DFT results

- slab of Si(100)-(2×1) with one NH2 and one H bonded to every dimer, NH2 lining one side of the row and H the other, etch step (*Si)2(*SiH)Si(NH2) + H2O(g) → (*Si)2(*SiH)Si(OH) + NH3(g) (H2O replacing NH2), 1.18 nm² slab model: r²SCAN+rVV10 ZPE correction to the activation energy from the adsorbed state 0.05 eV, ΔE_ZPE of the transition state vs. separated reactants 0.14 eV, zero-point energy correction to the adsorption energy prior to reaction 0.09 eV, vibrational zero-point energy of the separated products relative to that of the separated reactants 0.03 eV
- amorphous multicomponent oxide with In, Ga and Zn cations in a mole ratio of 2:2:1, O atom (bonded to 3 In and 1 Ga at 1.87 to 2.25 Å), pristine structure from quench run 1: r²SCAN with semicore states (remark: such values missed their lab check; a learned potential made the glass) ¹⁷O quadrupole coupling constant (C_Q) -2.61 MHz
- hydroxylated α-Al2O3(0001) surface (15.3 bridging OH nm⁻²), reaction O-H* + SiMe2(NMe2)2 → O-SiMe2(NMe2)* + HNMe2 (first ligand exchange), lateral cell area of 1.37 nm²: HSE06-D3(BJ)//r²SCAN+rVV10 (remark: not checked against measurements) adsorption energy before reaction (negative if bound) -0.91 eV, energy change on going from the separated reactants to the separated products -1.04 eV, E_rxn with the gaseous product still adsorbed, relative to the separated reactants -1.56 eV, desorption energy of the volatile product 0.51 eV
- surface reaction MoI4* + Si* → MoI3* + SiI* on the Si-terminated (112) surface of tetragonal MoSi2: optB88-vdW//rev-vdW-DF2 (remark: the same calculation in rev-vdW-DF2 missed its lab check; a lower path, on which other bonds change too, may exist) activation energy relative to the separately adsorbed reactants 0.90 eV
- interstitial N at the coincidence interface of tetragonal MoSi2(110) with N-terminated wurtzite AlN(000-1), one solute atom per 0.71 nm², matched at 4:9 surface cells, rotated by 0.1°, AlN strained by -2.8% and -3.1%: DFT (PBEsol) (remark: not checked against measurements; an idealized interface, with no sites tried inside the AlN) ground-state-site segregation energy from an interstitial site in bulk MoSi2 (negative if energetically favourable) -3.52 eV
- insertion reaction AlH(CH3)2 + SiCl2 → AlH(SiCl2CH3)(CH3) in the gas phase: ωB97X-D3(BJ) entropy of reaction at 298 K and 1 bar -157.4 J/(mol K), reaction zero-point energy change ΔE_ZPE 9.6 kJ mol⁻¹
- the reaction CHCHC* → CHC* + CH* on Al-terminated RuAl(100): RPBE//rev-vdW-DF2 activation energy from the adsorbed reactant 1.83 eV
- glassy Ga2O3, O atom (bonded to 3 Ga; 3.74 Å from the defect) at an O vacancy holding one H (charge -1; as H on metal; the missing O was bonded to 3 Ga; nearest metals Ga at 1.6 Å, Ga at 1.9 Å, Ga at 2.4 Å, Ga at 3.2 Å and Ga at 3.5 Å): LAK on r²SCAN geometries (remark: such values missed their lab check; a learned potential made the glass; metals trap two of the electrons, and in HSE06 such forms are almost never as stable as charge +1; the sign means little, as η is near 1) ¹⁷O quadrupole coupling constant (C_Q) -4.68 MHz